Crystal & Case & Functional & Computed E$_g$^dir [eV] \\
\hline
PbSe & sheet, two layers, parallel, Pb over a hollow & HSE06@PBE & 0.759 \\
PtSSe & two-dimensional structure, two monolayers stacked with a 180° twist, selenium above selenium & HSEsol & 1.815 \\
WSeTe & two-dimensional structure, bilayer, parallel stacking, Se over Te & GGA-PBE & 0.839 \\
Bi$_2$S$_3$ (bismuth sulfide) & two-dimensional structure, bilayer, 0° twist, S over deeper-lying S & rev-vdW-DF2 & 0.734 \\
PbBr$_2$ (lead bromide) & two-dimensional structure, bilayer, 0° twist, Br over deeper-lying Br & HSE06@PBE & 3.584 \\
InS (indium monosulfide) & two-dimensional structure, bilayer, parallel stacking, S over S & LDA & 1.436 \\
CdBr$_2$ (cadmium bromide) & two-dimensional structure, bilayer, parallel stacking, Br over Cd & r2SCAN+D3(BJ) & 3.751 \\
ScBiSe$_2$Te & two-dimensional structure & HSE06 & 2.273 \\
PtS2 & sheet & HSE06@PBE & 2.816 \\
InScSTe$_2$ & two-dimensional structure, 180°-twisted bilayer, S-on-In stacking & HSEsol & 1.188 \\
MoSTe & sheet, two layers, parallel, Te over S & HSE06 & 0.807 \\
BiSbTe3 & sheet & HSE06 & 1.375 \\